DFT results

baddeleyite (zirconium oxide), Mn_Zr, charge +2, spin 1/2, about C1 symmetry, nucleus: Zr with 7 O at 2.03 to 2.33 Å, 3.94 Å from the atom with the most spin / HSE06 (remark: hardly checked against measurements for such a metal; the ground state is unsure; may be spin-contaminated; the isotropic part is numerically unsure by about 3 MHz; the isotropic part lacks core polarization) / smallest-magnitude principal value of the ⁹¹Zr hyperfine tensor -17.0 MHz / intermediate-magnitude principal value of the ⁹¹Zr hyperfine tensor -18.9 MHz / largest-magnitude principal value of the ⁹¹Zr hyperfine tensor -21.1 MHz